DFT results

We ran r2SCAN-D4/SMD//B3LYP-D4 on the combined attack of HF and H3O⁺ on a Sn(OH)-OSnOH cluster representing SnO with Sn–O bond rupture in aqueous medium (3 further explicit waters, etchant at 1 mol/L, its parts already together, a path on which the metal first binds the new group) (remark: this method missed its lab check; the change with temperature is unreliable; rough, as its top isn't a saddle; the metal has fewer neighbors than in many solids, so may react far more easily than its film; the metal may hold too few waters; ωB97M-V's barriers on metals are below measured ones; forms with a further bridge, which can be much lower, were left out) and found that its log10 k (Eyring, per bond, k in s⁻¹, 80 °C, 1 M preassociated etchant) is 7.3.